α-GaN, substitutional Ag impurity at the Ga site (Ag_Ga), charge +1, spin 3/2, about C3v symmetry, nucleus: Ga with 4 N at 1.94 to 1.95 Å, 6.1 Å from the atom with the most spin, mean of 6 alike
functional: r2SCAN on HSE06 geometries
remark: the isotropic part lacks core polarization; in a test radical the isotropic part was over 25% off the all-electron value
isotropic hf interaction constant a of ⁶⁹Ga: -3.07 MHz
⁶⁹Ga anisotropic hyperfine parameter b (A∥ = a + 2b): 0.20 MHz

beta-Ga2O3 [C2/m], substitutional Sr impurity at the Ga site (Sr_Ga), charge 0, spin 1/2, on the Ga site with 6 O at a mean 2.00 Å, about C1 symmetry, nucleus: Ga with 6 O at 1.93 to 2.08 Å, 3.25 Å from the atom with the most spin
functional: PBEsol on HSE06 geometries
remark: a lower, rearranged state exists; the isotropic part lacks core polarization
isotropic hf interaction constant a of ⁶⁹Ga: -28.5 MHz
⁶⁹Ga anisotropic hyperfine parameter b (A∥ = a + 2b): 0.29 MHz